DFT results

compound & symmetry & theory & strongest infrared line [cm-1] & strongest infrared line's intensity [km/mol] & total infrared intensity [km/mol] & highest polar longitudinal frequency [cm-1] \\
\hline
C$_{14}$H$_8$Ag$_2$N$_8$ & P$\bar{1}$, triclinic & r2SCAN+rVV10 and r2SCAN & 2209 & 5532 & 9196 & 3216 \\